Zr2CoNi2PdGe3 (Amm2) by HSE12s (remark: doubtful: the cell and its end members may not have kept one structure) -> energy of mixing from Zr2CoPd3Ge3 and Zr2CoNi3Ge3 in the Amm2 structure -9.230 meV/atom
Mg$_{2}$Pd intermetallic (I4/mcm), (100) slab, d$_{slab}$ = 6.3 Å by r2SCAN -> surface energy 1.28 J/m2
KTaO3 (C2/c), (110) surface, 7.8 Å film by PBEsol -> surface energy 0.46 J/m2
niobium rhenium nitride (Nb$_{8}$ReN$_{9}$) (R3m), two solute atoms far from each other by PBEsol -> density of states within about 0.4 eV of the Fermi level 0.297 states/eV per atom
PtTeSe4, sheet by HSE06 -> calculated widest gap near the Fermi level 1.066 eV, calculated gap between filled and empty levels 1.066 eV
In$_{5}$AgS$_{4}$Se$_{4}$ (P$\bar{4}$2m), neutral vacant indium site (next to 4 S), 28 atoms per supercell by PBEsol (remark: doubtful) -> net spin moment of the cell 0.336 μB, largest spin moment on one atom 0.108 μB
In7Al28As12S2Sb21 (P1), far pair by PET-OMat-S (machine-learned potential) -> interaction energy of the pair (negative for attraction) 0.102 eV
scandium nickel aluminum germanide (Sc$_{2}$NiAl$_{4}$Ge$_{2}$) (I4/mmm), (001) slab, d$_{slab}$ = 9.3 Å by r2SCAN -> mean distance to the nearest neighbour 2.599 Å, distance between the film's outermost nuclei 6.650 Å, shortest distance between two atoms 2.403 Å
NbAu$_{4}$Ag intermetallic (P4/mmm), (110) slab, d$_{slab}$ = 4.1 Å by HSE06 -> calculated band gap 0.00 eV
ordered Cd$_{0.5}$Zn$_{0.5}$S$_{0.25}$Se$_{0.75}$ (Amm2) by r2SCAN+rVV10 -> calculated widest gap near the Fermi level 1.325 eV, calculated gap between filled and empty levels 1.325 eV
MgEr$_{2}$ intermetallic (I4/mmm) by r2SCAN -> density of states within about 0.2 eV of the Fermi level 2.663 states/eV per atom, mean Fermi velocity 1.019 10⁵ m/s, spin polarisation near the Fermi level -64.13 %, largest spin moment on one atom 2.983 μB
ordered PbS$_{0.4}$Se$_{0.2}$Te$_{0.4}$ (C2/m), (010) slab, d$_{slab}$ = 4.4 Å by PBEsol -> ionization energy 4.62 eV
Pb2RuBiO6 (P21/c) by vdW-DF2 (remark: not the ground state; doubtful: it includes the strain energy of another functional's geometry) -> formation energy -1.29 eV/atom
zirconium iridium antimonide (Zr$_{6}$IrSb$_{2}$) (P31m), neutral vacant antimony site, 27 atoms per supercell by HSE06 -> density of states within about 0.4 eV of the Fermi level 0.678 states/eV per atom
MgNiP2O7 (C2), S substituting for O (site 1 of 4), 1 in 21 by r2SCAN -> net spin moment of the cell 6 μB, largest spin moment on one atom 1.739 μB
CaLaCd$_{2}$ intermetallic (Fm$\bar{3}$m), substitutional scandium impurity at the calcium site, x_Sc = 25% by r2SCAN -> lattice constant a 7.687 Å, mean distance from the doped site to its 8 nearest neighbours 3.196 Å, change in volume per atom -2.428 %
wolframite-type gallium orthotantalate by PBEsol -> bulk modulus 212 GPa
GeSiO4 (Pmmm) by LAK -> hole mass (harmonic mean over directions) 1.335 m_e
calcium copper oxide (CaCu$_{6}$O$_{8}$) (Fm$\bar{3}$m), substitutional nitrogen impurity at the oxygen site, 1 out of 32 by r2SCAN -> density of states within about 0.4 eV of the Fermi level 0.445 states/eV per atom
Pd5Cu7 (C2/m) by optPBE-vdW (remark: doubtful: it includes the strain energy of another functional's geometry) -> formation energy -0.09 eV/atom
Ca2Cu3InGa4 (P-4m2), neutral In-on-Ca antisite, 30-atom cell, from the pure elements by PBEsol -> formation energy 2.25 eV
tantalum molybdenum selenide (TaMoSe$_{4}$), 2D slab by r2SCAN+SOC -> work function 5.59 eV
In$_{2}$Au$_{2}$Sn intermetallic (P$\bar{3}$m1), (10$\bar{1}$1) slab, d$_{slab}$ = 10.1 Å by r2SCAN -> mean distance to the nearest neighbour 2.761 Å, distance between the film's outermost nuclei 8.792 Å, shortest distance between two atoms 2.643 Å
Hf3Ti3GeSi2 (P-62m) by PBEsol -> elastic constant C33 207.8 GPa, elastic constant C44 113.9 GPa, Poisson's ratio (Hill average) 0.247, longitudinal speed of sound in a polycrystal 5.580 km/s, transverse speed of sound in a polycrystal 3.236 km/s, elastic Debye temperature 416.4 K